Calculations on Ti3TaRu2 (P4/mmm) with SevenNet-l3i5 (machine-learned potential) yield a C44 of 37.16 GPa, a VRH Poisson's ratio of 0.399, a longitudinal sound velocity v_l (polycrystalline) of 5.288 km/s, a polycrystalline shear wave velocity of 2.172 km/s and an elastic Debye temperature θ_D of 292.5 K.
With PET-MAD-S 1.6 (machine-learned potential), we obtain for K2TeBr4 (I4/mmm) a C44 of 4.22 GPa, a highest phonon frequency at q = 0 for the cell used in the calculation of 160.0 cm^-1, a VRH Poisson's ratio of 0.279, a longitudinal sound velocity v_l (polycrystalline) of 2.421 km/s, a polycrystalline shear wave velocity of 1.341 km/s and an elastic Debye temperature θ_D of 134.6 K.